Relaxed structures from a DFT study of Fe on Ga's site near the interface of amorphous Al2O3 on amorphous InGaZnO4

They can include metastable forms and reference structures, such as a clean host or a free molecule. Learned potentials proposed many of the starting structures, and made any amorphous part.

A periodic cell (Al52FeGa19In20O158Zn20, charge +4, net moment 1 μB), relaxed in r2SCAN:
270
Lattice="11 0 0 0 11 0 0 0 25.6374" pbc="T T T"
O 7.584 9.471 0.225
O 0.295 9.911 0.247
Fe 8.205 3.702 0.415
In 2.584 3.959 0.484
Zn 6.894 0.191 0.725
Zn 3.556 0.558 0.704
O 5.732 7.181 0.699
In 9.422 9.101 1.05
O 8.855 5.206 1.06
Ga 5.696 5.311 1.096
In 3.599 7.519 1.096
O 5.941 3.242 1.194
In 10.984 6.16 1.209
O 1.416 7.727 1.154
O 3.844 5.378 1.345
O 9.083 2.73 1.584
Zn 0.053 2.876 1.636
O 3.361 9.819 1.602
O 0.338 0.975 1.729
O 3.082 2.23 1.662
Zn 1.487 9.642 1.851
O 0.865 4.481 2.219
O 5.805 0.301 2.389
O 9.631 7.471 2.505
O 8.777 10.597 2.457
Ga 5.82 2.134 2.605
O 6.39 5.552 2.895
Zn 8.398 5.864 3.023
Ga 10.352 0.273 3.104
O 4.297 7.698 3.109
Ga 2.845 2.048 3.463
O 0.381 9.706 3.483
In 4.261 9.886 3.512
Zn 8.903 2.874 3.573
O 1.035 6.714 3.695
O 7.217 2.098 3.8
O 4.609 2.707 3.909
Zn 4.955 4.723 3.986
Ga 1.31 4.878 4.007
Ga 10.714 7.963 3.967
In 7.353 10.927 4.132
O 2.889 0.375 4.158
O 9.365 4.586 4.226
Zn 2.848 7.133 4.264
In 6.017 7.337 4.323
O 1.626 3.021 4.39
O 10.126 1.485 4.471
O 6.008 9.396 4.505
O 3.185 5.208 4.604
O 7.925 6.891 5
Zn 1.585 10.199 5.026
O 2.938 8.843 5.124
Ga 5.649 2.445 5.55
O 8.767 10.086 5.454
O 6.147 4.254 5.576
Zn 0.157 2.958 5.714
O 10.624 8.13 5.764
O 6.53 0.917 5.917
O 0.826 4.937 5.925
In 8.34 4.993 5.974
O 5.04 6.824 6.153
In 2.771 4.126 6.448
In 9.747 0.583 6.462
O 4.084 2.388 6.623
In 8.648 8.268 6.585
O 0.814 10.797 6.713
Zn 0.274 6.569 6.758
In 3.852 8.31 6.933
O 9.677 2.689 7
Zn 2.68 0.957 7.111
O 1.476 2.599 7.253
Zn 5.673 5.386 7.334
O 4.104 10.413 7.305
O 9.389 6.311 7.404
O 1.72 7.72 7.595
In 6.307 10.826 7.633
O 7.417 4.457 7.786
O 7.014 8.826 7.776
Ga 0.789 9.333 7.871
O 8.395 0.438 8.088
O 4.009 4.556 8.114
In 8.042 2.551 8.492
O 6.038 1.891 8.639
Ga 4.366 2.7 8.582
O 10.082 9.07 8.582
In 0.187 3.083 8.844
Zn 8.498 5.539 9.034
O 3.282 1.171 9.116
O 4.165 8.328 9.054
O 5.924 6.126 9.216
Ga 3.838 10.234 9.212
O 1.914 9.782 9.341
O 10.91 1.132 9.515
Zn 2.223 7.67 9.563
In 6.293 8.183 9.641
O 9.36 3.814 9.673
O 5.668 10.387 9.777
In 9.329 10.907 9.908
Zn 1.601 0.54 10.112
O 1.598 3.919 10.125
Ga 9.967 7.923 10.1
Ga 4.609 5.273 10.183
O 8.294 7.096 10.209
O 0.47 6.945 10.331
O 4.479 3.414 10.397
Zn 6.07 1.225 10.537
O 8.021 1.455 10.551
O 3.163 6.414 10.715
Ga 2.856 3.01 11.235
O 9.765 9.396 11.263
In 1.302 5.454 11.583
O 2.197 1.383 11.702
In 9.008 2.841 11.707
O 3.385 9.345 11.806
O 5.414 5.886 11.899
Zn 7.519 6.316 11.949
Ga 4.234 7.513 11.914
O 5.906 8.455 11.933
O 5.186 1.214 12.217
O 10.857 3.456 12.365
O 8.155 4.602 12.416
Zn 4.981 10.319 12.41
O 2.829 4.267 12.578
O 10.188 1.193 12.763
Ga 9.801 8.916 13.045
Ga 1.028 1.22 13.084
O 8.302 7.758 13.188
O 0.552 8.215 13.332
Ga 2.287 9.075 13.298
Zn 4.399 4.937 13.389
O 3.285 7.295 13.449
O 0.432 5.539 13.499
Ga 5.921 2.037 13.646
O 7.786 2.187 13.66
Ga 6.699 8.444 13.763
O 1.513 10.685 13.918
O 5.888 3.853 13.967
O 6.241 10.194 14.047
Al 7.757 4.079 14.057
Al 0.062 3.94 14.157
O 1.083 2.501 14.337
O 9.522 9.976 14.505
Al 0.618 6.908 14.55
In 9.296 1.112 14.797
O 9.411 3.725 14.869
O 7.489 5.581 15.042
O 3.124 9.194 15.062
O 5.766 7.61 15.216
O 5.349 1.474 15.347
O 4.161 5.687 15.326
Al 3.657 7.482 15.287
O 10.208 7.223 15.535
O 1.969 6.719 15.617
Al 1.974 10.397 15.667
Al 6.186 10.938 15.656
O 3.098 3.396 15.846
Al 5.854 5.718 15.839
Al 9.855 8.981 15.948
O 0.671 4.267 16
Al 1.449 2.504 16.096
Al 2.477 5.038 16.058
Al 8.657 6.496 16.056
O 7.836 0.326 16.201
O 2.276 0.973 16.3
O 8.232 8.273 16.34
Al 4.632 2.768 16.408
O 0.46 9.654 16.372
O 10.562 1.87 16.466
Al 9.813 3.554 16.693
O 5.779 4.115 16.767
O 5.549 9.755 16.793
Al 6.565 8.248 16.933
O 8.968 5.153 17.206
O 8.102 2.805 17.26
O 3.951 7.652 17.256
O 6.705 6.414 17.366
Al 7.308 4.326 17.628
O 2.73 10.127 17.676
Al 7.921 1.14 17.78
O 2.48 5.222 17.83
Al 4.206 9.294 17.84
O 4.327 1.922 17.908
O 1.56 2.574 18.049
Al 2.663 1.039 18.134
Al 0.976 9.576 18.086
Al 2.75 6.874 18.317
O 10.354 3.515 18.504
O 1.367 7.919 18.543
O 10.216 9.088 18.63
O 6.512 0.531 18.656
Al 10.912 1.775 18.651
Al 1.183 4.277 18.673
O 6.795 8.514 18.718
O 0.902 0.2 18.843
O 9.349 0.804 18.762
O 0.154 5.716 19.055
Al 7.233 6.799 19.158
Al 10.707 7.428 19.231
O 7.497 4.74 19.34
Al 9.461 5.01 19.268
O 8.981 6.819 19.387
Al 5.141 1.526 19.456
O 4.573 9.342 19.632
Al 9.488 10.304 19.688
Al 6.409 9.974 19.796
O 3.36 0.905 19.873
O 3.492 6.74 19.913
O 1.943 4.192 20.34
O 5.97 6.392 20.348
O 0.463 1.915 20.464
O 5.983 2.81 20.464
O 8.006 10.192 20.552
Al 0.996 0.199 20.731
Al 4.864 7.768 20.742
Al 6.156 4.627 20.784
O 5.575 0.356 20.881
O 2.124 9.78 20.877
Al 3.811 10.522 20.939
O 9.752 4.623 21
Al 2.983 5.462 20.989
O 0.152 7.488 21.03
O 10.486 10.323 21.103
Al 1.357 2.969 21.494
O 6.205 8.78 21.48
O 4.378 4.599 21.659
Al 6.582 1.639 21.826
Al 1.753 8.27 21.839
Al 0.018 5.659 21.858
O 1.747 6.338 21.992
O 3.626 8.168 22.04
O 8.248 2.287 22.246
Al 7.596 9.61 22.168
O 7.175 4.839 22.304
Al 8.793 4.084 22.39
O 2.743 2.424 22.507
O 1.013 0.475 22.553
O 0.574 4.021 22.662
O 3.891 10.905 22.776
Al 4.163 3.374 22.929
Al 10.616 10.248 22.898
O 6.988 0.093 23.044
O 9.081 9.065 23.01
O 5.628 2.402 23.146
O 9.827 5.955 23.124
Al 2.495 0.836 23.325
O 0.788 8.862 23.298
Al 6.603 5.75 23.717
O 5.043 6.413 23.671
Al 4.179 7.888 23.67
Al 9.294 7.457 23.798
Al 5.36 10.812 23.778
Al 8.715 1.712 23.882
O 9.331 3.511 24.139
O 10.003 0.52 24.203
O 7.6 7.147 24.22
Al 0.087 3.947 24.334
O 5.369 9.109 24.29
O 4.078 3.481 24.703
O 2.835 8.011 24.772
O 2.163 0.541 24.99
Al 5.726 2.655 25.022
Al 1.065 8.391 25.041
O 6.705 4.583 25.09
O 7.537 1.992 25.223
O 0.977 5.156 25.249
Al 6.575 8.201 25.222
O 5.228 0.819 25.261
O 0.581 2.583 25.346
O 10.277 7.644 25.276
Al 0.446 0.742 25.497

A periodic cell (Al52FeGa19In20O158Zn20, charge +4, net moment 1 μB), relaxed in r2SCAN:
270
Lattice="11 0 0 0 11 0 0 0 25.6374" pbc="T T T"
O 7.588 9.463 0.216
O 0.295 9.898 0.239
Fe 8.206 3.691 0.413
In 2.586 3.946 0.485
Zn 6.894 0.182 0.715
Zn 3.559 0.544 0.696
O 5.733 7.174 0.696
In 9.423 9.086 1.046
O 8.858 5.193 1.06
Ga 5.698 5.303 1.095
In 3.598 7.508 1.092
O 1.415 7.715 1.147
O 5.944 3.229 1.191
In 10.986 6.146 1.207
O 3.846 5.368 1.338
O 9.082 2.716 1.581
Zn 0.052 2.86 1.632
O 3.362 9.805 1.595
O 0.338 0.959 1.723
O 3.085 2.215 1.658
Zn 1.488 9.63 1.845
O 0.869 4.463 2.213
O 5.808 0.285 2.38
O 9.634 7.456 2.503
O 8.782 10.577 2.456
Ga 5.824 2.117 2.6
O 6.391 5.539 2.893
Zn 8.4 5.848 3.028
Ga 10.358 0.254 3.102
O 4.296 7.683 3.106
Ga 2.85 2.028 3.459
O 0.387 9.689 3.482
In 4.263 9.868 3.506
Zn 8.905 2.855 3.573
O 1.038 6.695 3.689
O 7.219 2.076 3.798
O 4.613 2.686 3.906
Zn 4.963 4.702 3.988
Ga 1.315 4.859 4.003
Ga 10.719 7.946 3.966
In 7.357 10.905 4.129
O 2.89 0.354 4.152
O 9.365 4.565 4.227
Zn 2.852 7.114 4.264
In 6.016 7.32 4.324
O 1.63 3.001 4.385
O 10.128 1.464 4.469
O 6.009 9.378 4.498
O 3.189 5.187 4.598
O 7.925 6.869 5.003
Zn 1.59 10.18 5.029
O 2.94 8.822 5.128
Ga 5.656 2.421 5.547
O 8.768 10.062 5.455
O 6.151 4.23 5.575
Zn 0.16 2.934 5.709
O 10.629 8.105 5.764
O 6.536 0.892 5.917
O 0.831 4.913 5.921
In 8.339 4.968 5.978
O 5.041 6.804 6.153
In 2.775 4.098 6.44
In 9.748 0.559 6.462
O 4.089 2.359 6.62
In 8.652 8.242 6.588
O 0.815 10.771 6.717
Zn 0.278 6.543 6.757
In 3.852 8.286 6.938
O 9.682 2.663 6.998
Zn 2.687 0.931 7.119
O 1.48 2.57 7.247
Zn 5.674 5.364 7.336
O 4.104 10.387 7.318
O 9.396 6.284 7.406
O 1.723 7.692 7.603
In 6.31 10.803 7.635
O 7.422 4.43 7.792
O 7.016 8.802 7.777
Ga 0.791 9.307 7.876
O 8.399 0.411 8.093
O 4.007 4.531 8.107
In 8.05 2.524 8.501
O 6.042 1.866 8.634
Ga 4.373 2.682 8.577
O 10.085 9.041 8.587
In 0.193 3.058 8.837
Zn 8.518 5.499 9.04
O 3.29 1.153 9.127
O 4.16 8.3 9.064
O 5.923 6.107 9.213
Ga 3.838 10.208 9.227
O 1.915 9.759 9.346
O 10.906 1.113 9.531
Zn 2.228 7.634 9.571
In 6.3 8.157 9.642
O 9.368 3.77 9.68
O 5.671 10.361 9.781
In 9.33 10.878 9.917
Zn 1.601 0.517 10.112
O 1.6 3.88 10.131
Ga 9.971 7.896 10.106
Ga 4.622 5.259 10.195
O 8.301 7.062 10.209
O 0.479 6.925 10.343
O 4.498 3.398 10.393
Zn 6.068 1.207 10.531
O 8.017 1.423 10.555
O 3.17 6.388 10.735
Ga 2.874 2.986 11.221
O 9.762 9.363 11.268
In 1.266 5.419 11.604
O 2.162 1.388 11.7
In 9.057 2.745 11.743
O 3.402 9.348 11.794
O 5.436 5.878 11.905
Ga 4.242 7.504 11.921
O 5.918 8.444 11.939
Zn 7.534 6.299 11.952
O 5.197 1.208 12.218
O 10.778 3.776 12.326
O 8.222 4.582 12.405
Zn 5.007 10.308 12.406
O 2.848 4.251 12.564
O 10.16 1.128 12.75
Ga 0.98 1.201 13.073
Ga 9.81 8.92 13.06
O 8.319 7.739 13.196
Ga 2.312 9.099 13.295
Zn 4.408 4.928 13.387
O 0.569 8.262 13.367
O 3.296 7.315 13.46
Ga 5.941 2.039 13.638
O 0.556 5.617 13.591
O 7.81 2.196 13.677
Ga 6.718 8.437 13.765
O 5.917 3.857 13.933
O 1.541 10.71 13.923
O 6.265 10.19 14.042
Al 7.778 4.087 14.058
Al 0.068 4.036 14.186
O 1.056 2.565 14.255
O 9.508 9.942 14.538
Al 0.666 6.992 14.618
In 9.308 1.064 14.769
O 9.423 3.804 14.87
O 7.487 5.596 15.033
O 3.154 9.218 15.059
O 5.765 7.616 15.217
O 5.358 1.474 15.335
O 4.168 5.692 15.313
Al 3.69 7.505 15.29
O 10.231 7.234 15.586
Al 6.197 10.937 15.648
O 2.009 6.768 15.688
Al 1.993 10.409 15.665
O 3.101 3.402 15.816
Al 5.858 5.721 15.836
Al 1.44 2.52 16.048
O 0.694 4.281 16.011
Al 8.669 6.493 16.05
Al 9.851 8.982 16.001
Al 2.498 5.053 16.055
O 7.843 0.324 16.198
O 2.27 0.996 16.277
O 8.222 8.257 16.347
O 10.56 1.885 16.396
Al 4.631 2.767 16.39
O 0.479 9.659 16.362
Al 9.795 3.547 16.684
O 5.78 4.111 16.748
O 5.559 9.763 16.791
Al 6.555 8.241 16.937
O 8.096 2.808 17.25
O 8.959 5.153 17.209
O 3.984 7.668 17.264
O 6.689 6.405 17.373
Al 7.299 4.331 17.626
O 2.74 10.149 17.656
Al 7.924 1.143 17.77
O 2.511 5.219 17.83
Al 4.215 9.313 17.838
O 4.329 1.929 17.895
O 1.552 2.575 18.035
Al 2.664 1.058 18.117
Al 0.99 9.583 18.074
Al 2.762 6.882 18.298
O 10.348 3.506 18.491
O 1.381 7.932 18.543
O 6.517 0.538 18.65
Al 1.188 4.284 18.643
O 10.211 9.087 18.586
O 9.36 0.805 18.743
Al 10.922 1.782 18.672
O 6.793 8.514 18.719
O 0.905 0.2 18.84
O 0.151 5.719 19.003
Al 9.463 5.013 19.249
Al 7.234 6.798 19.158
Al 10.713 7.427 19.21
O 7.496 4.742 19.339
Al 5.144 1.532 19.446
O 8.984 6.823 19.383
O 4.575 9.354 19.628
Al 9.494 10.3 19.667
Al 6.412 9.978 19.791
O 3.362 0.913 19.86
O 3.495 6.747 19.902
O 1.931 4.199 20.324
O 5.972 6.395 20.351
O 0.465 1.911 20.468
O 5.983 2.815 20.455
O 8.014 10.196 20.539
Al 1.002 0.192 20.727
Al 4.865 7.773 20.735
Al 6.157 4.629 20.781
O 5.578 0.363 20.873
O 2.134 9.78 20.869
Al 3.817 10.534 20.93
O 9.764 4.623 20.982
Al 2.984 5.463 20.97
O 0.158 7.479 21.011
O 10.494 10.306 21.084
Al 1.36 2.977 21.485
O 6.207 8.789 21.47
O 4.373 4.596 21.649
Al 6.585 1.645 21.819
Al 0.02 5.659 21.85
Al 1.759 8.268 21.828
O 1.75 6.336 21.981
O 3.629 8.161 22.036
O 8.252 2.29 22.236
Al 7.601 9.613 22.157
O 7.179 4.837 22.299
Al 8.803 4.092 22.381
O 1.014 0.462 22.547
O 2.74 2.421 22.499
O 0.574 4.022 22.657
O 3.894 10.907 22.767
Al 4.161 3.374 22.924
Al 10.618 10.238 22.886
O 6.991 0.093 23.035
O 9.082 9.06 22.998
O 5.63 2.405 23.138
O 9.817 5.951 23.106
Al 2.494 0.832 23.319
O 0.788 8.85 23.287
Al 6.604 5.742 23.715
O 5.043 6.403 23.668
Al 4.179 7.879 23.666
Al 9.292 7.452 23.789
Al 5.363 10.805 23.768
Al 8.718 1.71 23.872
O 9.335 3.508 24.132
O 10.004 0.512 24.191
O 7.599 7.141 24.216
Al 0.091 3.934 24.33
O 5.369 9.102 24.282
O 4.076 3.472 24.699
O 2.835 8.001 24.765
O 2.164 0.531 24.982
Al 5.728 2.649 25.016
Al 1.064 8.379 25.032
O 6.705 4.575 25.089
O 7.54 1.986 25.213
O 0.977 5.145 25.245
Al 6.574 8.195 25.218
O 5.23 0.812 25.251
O 0.582 2.57 25.341
O 10.277 7.632 25.267
Al 0.446 0.729 25.489

A periodic cell (Al52FeGa19In20O158Zn20, net moment 5 μB), relaxed in r2SCAN:
270
Lattice="11 0 0 0 11 0 0 0 25.6374" pbc="T T T"
O 7.62 9.494 0.176
O 0.274 9.899 0.213
Fe 8.145 3.69 0.394
In 2.683 4.035 0.476
Zn 6.887 0.227 0.623
Zn 3.546 0.624 0.649
O 5.767 7.272 0.649
In 3.676 7.547 1.041
In 9.424 9.073 1.04
Ga 5.968 5.416 1.114
O 1.498 7.792 1.126
O 6.023 3.237 1.177
O 8.02 5.389 1.178
O 4.003 5.42 1.252
In 0.146 6.237 1.315
O 3.058 2.273 1.645
Zn 0.162 2.858 1.612
O 3.382 9.892 1.557
O 0.415 0.923 1.721
O 9.245 2.897 1.654
Zn 1.51 9.731 1.815
O 0.927 4.493 2.247
O 5.87 0.302 2.356
O 9.694 7.454 2.495
O 8.836 10.548 2.491
Ga 5.906 2.136 2.589
Ga 10.396 0.28 3.104
O 6.26 5.659 3.054
Zn 8.338 5.831 3.057
O 4.274 7.771 3.077
Ga 2.885 2.047 3.449
O 0.426 9.703 3.487
In 4.295 9.92 3.455
Zn 8.957 2.89 3.558
O 1.048 6.716 3.656
O 7.274 2.073 3.815
O 4.652 2.666 3.886
Zn 4.942 4.691 4.04
Ga 1.329 4.876 4.038
Ga 10.734 7.978 3.979
O 2.901 0.365 4.129
In 7.4 10.917 4.139
Zn 2.865 7.152 4.237
O 9.341 4.606 4.284
O 1.673 3.01 4.402
In 5.99 7.362 4.365
O 10.166 1.454 4.502
O 6.014 9.422 4.491
O 3.175 5.223 4.615
O 7.921 6.924 5.042
Zn 1.616 10.194 5.038
O 2.95 8.831 5.154
O 8.78 10.067 5.502
Ga 5.689 2.416 5.557
O 6.157 4.207 5.59
Zn 0.148 2.922 5.698
O 10.65 8.103 5.771
O 6.575 0.89 5.942
O 0.825 4.906 5.927
In 8.261 5.003 6.001
O 5.038 6.823 6.178
In 2.776 4.058 6.427
In 9.77 0.545 6.522
O 4.106 2.324 6.603
In 8.672 8.246 6.631
O 0.832 10.745 6.734
Zn 0.269 6.532 6.781
O 9.703 2.63 7.029
In 3.843 8.289 6.965
Zn 2.714 0.921 7.131
O 1.48 2.528 7.211
O 4.124 10.394 7.333
Zn 5.64 5.386 7.409
O 9.398 6.302 7.425
O 1.722 7.673 7.632
In 6.332 10.816 7.674
O 7.423 4.437 7.833
O 7.023 8.81 7.814
Ga 0.801 9.294 7.908
O 3.984 4.503 8.066
O 8.413 0.41 8.163
In 8.068 2.551 8.527
O 6.053 1.876 8.644
Ga 4.385 2.705 8.582
O 10.095 9.031 8.604
In 0.23 3.042 8.832
O 3.305 1.163 9.137
Zn 8.534 5.509 9.064
O 4.172 8.32 9.073
Ga 3.857 10.213 9.245
O 5.91 6.107 9.289
O 1.931 9.756 9.361
O 10.928 1.086 9.506
Zn 2.234 7.595 9.603
O 9.43 3.798 9.663
In 6.29 8.142 9.671
O 5.681 10.39 9.821
O 1.693 3.883 10.021
In 9.327 10.934 10.024
Zn 1.619 0.508 10.129
Ga 9.973 7.894 10.128
O 8.303 7.068 10.237
O 4.531 3.404 10.404
Ga 4.677 5.272 10.351
O 0.468 6.905 10.373
Zn 6.086 1.266 10.561
O 8.038 1.516 10.592
O 3.185 6.393 10.774
Ga 2.872 2.988 11.215
O 9.757 9.36 11.295
In 1.196 5.313 11.606
O 2.167 1.379 11.707
In 9.179 2.838 11.743
O 3.381 9.353 11.817
O 5.426 5.917 12.025
Zn 7.517 6.274 11.979
Ga 4.219 7.498 11.973
O 5.893 8.472 11.954
O 5.196 1.213 12.24
O 10.958 3.654 12.259
O 8.112 4.529 12.389
Zn 4.998 10.316 12.389
O 2.829 4.221 12.55
O 10.107 1.038 12.739
Ga 0.926 1.242 13.045
Ga 9.799 8.932 13.099
O 8.303 7.746 13.208
Ga 2.289 9.11 13.319
Zn 4.347 4.884 13.438
O 0.547 8.266 13.403
O 3.255 7.348 13.504
O 0.575 5.602 13.636
Ga 5.921 2.024 13.685
O 7.778 2.167 13.741
Ga 6.692 8.429 13.765
O 1.529 10.735 13.915
O 5.871 3.828 14.015
Al 7.747 4.049 14.048
Al 0.065 3.978 14.053
O 6.248 10.184 14.054
O 0.988 2.494 14.338
Al 0.65 6.975 14.64
O 9.494 9.93 14.59
In 9.306 1.062 14.778
O 9.437 3.776 14.827
O 7.471 5.574 15.018
O 3.125 9.227 15.101
O 5.739 7.598 15.212
O 4.131 5.689 15.34
Al 3.65 7.5 15.321
O 5.317 1.441 15.375
O 10.21 7.231 15.602
O 1.979 6.768 15.734
Al 1.955 10.427 15.659
Al 6.182 10.919 15.662
O 3.076 3.396 15.832
Al 5.835 5.679 15.817
Al 8.646 6.483 16.038
Al 1.413 2.511 16.083
O 0.669 4.257 16.079
Al 2.455 5.044 16.083
Al 9.836 8.969 16.056
O 7.826 0.295 16.208
O 2.254 0.99 16.314
O 8.19 8.241 16.343
Al 4.598 2.75 16.417
O 0.472 9.656 16.375
O 10.539 1.861 16.47
Al 9.826 3.565 16.656
O 5.752 4.091 16.771
O 5.529 9.737 16.783
Al 6.519 8.212 16.921
O 8.079 2.786 17.216
O 8.931 5.13 17.172
O 6.663 6.382 17.35
O 3.965 7.648 17.29
Al 7.295 4.301 17.607
O 2.726 10.147 17.692
Al 7.894 1.134 17.764
Al 4.191 9.297 17.839
O 4.293 1.925 17.932
O 2.527 5.203 17.857
O 1.54 2.576 18.066
Al 0.986 9.571 18.091
Al 2.633 1.041 18.151
Al 2.742 6.865 18.343
O 10.311 3.5 18.494
O 6.482 0.511 18.632
Al 10.879 1.781 18.632
Al 1.155 4.301 18.635
O 1.377 7.932 18.561
O 10.188 9.078 18.561
O 9.317 0.798 18.749
O 6.763 8.493 18.697
O 0.864 0.204 18.826
O 0.111 5.735 18.869
Al 7.212 6.779 19.129
Al 9.462 5.025 19.229
O 7.489 4.71 19.316
O 8.944 6.813 19.341
Al 10.696 7.42 19.271
Al 5.111 1.478 19.47
O 4.559 9.318 19.616
Al 9.471 10.287 19.649
Al 6.382 9.948 19.784
O 3.342 0.846 19.884
O 3.455 6.732 19.963
O 5.938 6.358 20.295
O 5.996 2.774 20.43
O 1.86 4.26 20.352
O 0.431 1.917 20.451
O 7.99 10.16 20.508
Al 0.955 0.201 20.717
Al 6.166 4.597 20.742
Al 4.859 7.74 20.735
O 2.024 9.747 20.818
O 5.573 0.318 20.871
O 9.81 4.679 20.959
O 0.116 7.448 20.999
Al 3.737 10.407 20.953
Al 2.96 5.464 21.075
O 10.426 10.364 21.085
O 6.224 8.736 21.441
Al 1.282 3.006 21.475
O 4.387 4.541 21.625
Al 6.622 1.625 21.787
Al 0.089 5.766 21.832
Al 1.656 8.172 21.755
O 3.622 8.343 21.958
Al 7.596 9.59 22.134
O 8.265 2.337 22.239
O 7.203 4.87 22.226
O 1.862 6.304 22.175
O 2.686 2.417 22.44
Al 8.862 4.188 22.39
O 0.989 0.445 22.534
O 0.514 4.008 22.681
O 3.857 10.928 22.756
Al 4.138 3.305 22.869
Al 10.595 10.225 22.869
O 7.008 0.091 22.981
O 9.062 9.046 23.009
O 5.591 2.316 23.09
O 9.822 5.925 23.106
Al 2.46 0.847 23.294
O 0.757 8.839 23.272
O 5.034 6.538 23.47
Al 6.531 5.747 23.626
Al 4.169 8.004 23.584
Al 5.36 10.904 23.714
Al 9.296 7.429 23.789
Al 8.723 1.739 23.866
O 9.996 0.519 24.174
O 9.305 3.547 24.181
O 7.586 7.117 24.174
O 5.4 9.182 24.222
Al 0.075 3.949 24.357
O 4.006 3.389 24.637
O 2.867 8.08 24.736
O 6.492 4.491 24.869
O 2.138 0.523 24.956
Al 5.736 2.715 24.971
Al 1.087 8.411 25.001
Al 6.601 8.247 25.137
O 5.196 0.85 25.228
O 7.52 1.887 25.174
O 0.569 2.556 25.315
O 0.959 5.146 25.312
O 10.294 7.598 25.281
Al 0.426 0.732 25.46
